Within DFT-PBEsol, orthorhombic Ni₅Cu₂Au₂ in Immm, No. 71 is found to have a volume of 12.1 Å³ per atom.
Within PET-MAD-S 1.6 (machine-learned potential), a neutral Ta antisite on the Ru site (Ta_Ru) (next to 10 Ru and 2 Ta) in monoclinic TaRu₅ in C2/c, No. 15 (supercell of 36 atoms, under ruthenium-rich conditions) is found to have a formation energy of -0.11 eV.
Within r²SCAN+rVV10, a Cr-on-Ru substitution (Cr_Ru) in orthorhombic RuAl₆ in Cmcm, No. 63 (on 1 of 4 sublattice sites) is found to have a density of states within about 0.4 eV of the Fermi level of 0.261 states/eV per atom.
A neutral B-site vacancy (V_B) (4-fold site) in tetragonal YTaCo₄B₄ in P4/mmm, No. 123 (supercell size: 40 atoms) was studied in DFT-HSE06, where its density of states within about 0.4 eV of the Fermi level equals 0.356 states/eV per atom.
A neutral Te-site vacancy (V_Te) (next to 1 Cd and 3 Mg) in trigonal MgCd₅S₄Te₂ in P3m1, No. 156 (vs. pure elements, 36 atoms/cell) was studied in PET-OMAD-S (machine-learned potential), where its formation energy equals 2.34 eV.
Within DFT-r2SCAN, the (110) surface of PdNiCu4 in P4/mmm (9.4 Å film) is found to have a mean distance to the nearest neighbour of 2.446 Å, a distance between the film's outermost nuclei of 7.930 Å and a shortest distance between two atoms of 2.372 Å.
Within PET-OMat-S (machine-learned potential), tetragonal Ni₈Sb in I4/mmm, No. 139 is found to have a lowest optical phonon at the zone centre (negative if imaginary) of 130.1 cm⁻¹.
A neutral La-site vacancy (V_La) in rhombohedral LaNiAl₄Ge₂ in R3̄m, No. 166 (vs. pure elements, 32 atoms/cell) was studied in AM05 (remark: doubtful: it includes the strain energy of another functional's geometry), where its formation energy equals 4.08 eV.
A (101)-oriented surface of tetragonal FeIn₂S₄ in I4̄2m, No. 121 (d_slab = 14.8 Å) was studied in DFT-r2SCAN (remark: doubtful: it includes the strain energy of another functional's geometry), where its surface energy equals 0.59 J/m².
Co2Pd2Ni in I4mm was studied in DFT-PBEsol, where its transverse speed of sound in a polycrystal equals 2.962 km/s and its elastic Debye temperature equals 429.0 K.
rhombohedral NaAcPo₂ in R3̄m, No. 166 was studied in HSE03, where its theoretical smallest direct gap equals 2.154 eV.
A Br-on-Te substitution (Br_Te) in monoclinic Cs₂PdSeTe in Cm, No. 8 (on 1 of 7 sublattice sites) was studied in DFT-r2SCAN, where its substitution energy equals -0.30 eV.
Within DD-RSH-CAM, Pb3O4 in Pbam is found to have a theoretical widest gap near the Fermi level of 2.607 eV and a theoretical gap between filled and empty levels of 2.607 eV. Experiment gives Pb3O4 (P42/mbc) a band gap of 2.1 eV (n-type).
Within rMS-RPBEl, a (010)-oriented surface of orthorhombic WP (d_slab = 4.8 Å) is found to have a theoretical band gap of 0.00 eV. Experimentally, bulk WP (B31, Pnma) has a band gap of 0 eV (a metal, no gap).
Within DFT-HSE06, a neutral Ca-on-Ag antisite (site 1 of 3) in CaAg6Al6 in C2/m (26-atom cell, from the pure elements) (remark: doubtful: it includes the strain energy of another functional's geometry) is found to have a formation energy of -0.82 eV.
cubic Ca₂HgSn in Fm3̄m, No. 225 was studied in DFT-HSE06, where its theoretical widest gap near the Fermi level equals 0.296 eV and its theoretical gap between filled and empty levels equals 0.296 eV.
A Mo-on-Ti substitution (Mo_Ti) (site 1 of 7) in orthorhombic Ti₁₃Nb₃ in Amm2, No. 38 (on 1 of 26 sublattice sites) was studied in DFT-HSE06, where its substitution energy equals -0.16 eV.
Within r²SCAN+SOC, monoclinic Sc₂PtSn in P2₁/m, No. 11 is found to have a density of states within about 0.2 eV of the Fermi level of 0.215 states/eV per atom.
A B-on-C substitution (B_C) in cubic Cs₂MgFeC₆N₆ in Fm3̄m, No. 225 (on 1 of 12 sublattice sites) was studied in PBEsol+DMFT, where its largest lasting moment of a d shell in the paramagnet equals 0.955 μB and its largest instantaneous moment of a d shell equals 1.642 μB.
A neutral Cu interstitial (Cuᵢ) in tetragonal CuCo₂Te₄ in I4₁/amd, No. 141 (supercell size: 28 atoms) was studied in DFT-PBEsol, where its density of states within about 0.4 eV of the Fermi level equals 0.445 states/eV per atom.
Within r²SCAN+D3(BJ)-ATM, a (112̄0)-oriented surface of rhombohedral V₃PO₇ in R3m, No. 160 (d_slab = 4.0 Å) is found to have a largest spin moment on one atom of 1.926 μB.
Within DFT-HSE06, hexagonal BaMg₆Au₄ in P6̄m2, No. 187 (remark: doubtful: it includes the strain energy of another functional's geometry) is found to have a formation energy of -0.54 eV per atom.
Neutral Cu in an interstitial position (Cuᵢ) in tetragonal Sn₂Ge₅Si₅ in P4̄m2, No. 115 (vs. pure elements, 48 atoms/cell) was studied in DFT (LDA), where its formation energy equals 1.50 eV.
Within DFT-PBEsol, a neutral Pd antisite on the Ni site (Pd_Ni) in monoclinic Pd₃NiGe₄ in Pm, No. 6 (supercell size: 32 atoms) is found to have a density of states within about 0.4 eV of the Fermi level of 0.291 states/eV per atom.